Relaxed structures from a DFT study of the aqueous cleavage of the Sn-N bond of SnF3-NHSn(OH)3 (a cluster model of the oxidised surface of a nitride of Sn) by HCl; 3 further explicit waters, its parts already together

They can include metastable forms and fragments. Learned potentials proposed many of the starting structures.

The reactants' complex (1 Cl, 3 F, 11 H, 1 N, 6 O and 2 Sn atoms, singlet), relaxed in B3LYP-D4 in a continuum of water:
24
pbc="F F F"
O -2.246 0.565 0.971
Sn -0.256 0.639 1.461
O -0.32 0.773 3.428
O 0.055 2.072 0.095
N 0.109 -1.216 0.462
Sn -0.192 -1.335 -1.694
F -1.297 -2.966 -1.458
F -0.551 -1.25 -3.635
F 1.488 -2.351 -1.964
Cl 3.671 0.628 -0.7
O 0.899 0.52 -1.886
O 1.914 0.842 1.741
O -1.997 -0.176 -1.46
H -2.767 -0.031 1.536
H -1.238 0.703 3.743
H -0.773 2.537 -0.115
H 1.075 -1.518 0.648
H -0.497 -1.93 0.888
H 1.869 0.466 -1.605
H 0.532 1.244 -1.289
H 2.513 0.761 0.93
H 2.307 0.291 2.441
H -2.078 0.602 -2.04
H -2.221 0.13 -0.498

The products' complex (1 Cl, 3 F, 11 H, 1 N, 6 O and 2 Sn atoms, singlet), relaxed in B3LYP-D4 in a continuum of water:
24
pbc="F F F"
O -1.107 -1.245 0.813
Sn -1.013 0.606 1.643
O -2.6 1.558 2.401
O -0.402 0.001 3.479
N -1.765 1.301 -0.313
Sn 1.518 -0.602 -2.303
F 0.343 1.011 -2.183
F 2.655 -2.216 -2.05
F 3.052 0.506 -2.913
Cl 0.818 -1.187 -4.514
O 0.729 1.512 1.104
O 2.105 -0.105 -0.305
O -0.14 -1.694 -1.479
H -0.846 -1.936 1.444
H -2.625 1.468 3.368
H 0.418 -0.515 3.423
H -1.051 1.178 -1.05
H -0.492 -1.496 -0.52
H -2.009 2.296 -0.278
H 1.271 1.727 1.882
H 2.278 -0.869 0.273
H 1.551 0.573 0.246
H -0.082 -2.66 -1.573
H -2.607 0.791 -0.595

An intermediate (1 Cl, 3 F, 11 H, 1 N, 6 O and 2 Sn atoms, singlet), relaxed in B3LYP-D4 in a continuum of water:
24
pbc="F F F"
O -0.498 -2.343 1.614
Sn -0.036 -1.389 -0.104
O -0.049 -2.924 -1.405
O -1.884 -0.727 -0.684
N 0.31 0.41 1.068
Sn -0.241 2.456 0.587
F 0.648 2.233 -1.234
F -0.862 4.264 0.024
F -1.342 2.563 2.257
Cl 1.765 3.346 1.594
O 1.014 -0.262 -1.717
O -2.014 1.759 -0.43
O 2.143 -1.909 0.322
H -0.718 -3.272 1.444
H 0.778 -3.43 -1.358
H -2.142 -1.062 -1.558
H 1.317 0.434 1.269
H 2.37 -1.988 1.265
H -0.131 0.218 1.976
H 0.907 0.73 -1.667
H -2.847 2.026 -0.006
H -2.045 0.724 -0.574
H 0.747 -0.54 -2.61
H 2.811 -1.32 -0.072

A reactant or product on its own (1 Cl, 3 F and 1 Sn atoms, singlet), relaxed in B3LYP-D4 in a continuum of water:
5
pbc="F F F"
F 0.534 1.08 1.508
Sn 0.004 -0.001 0.001
F 1.531 -0.038 -1.178
F -0.162 -1.795 0.688
Cl -1.907 0.753 -1.018
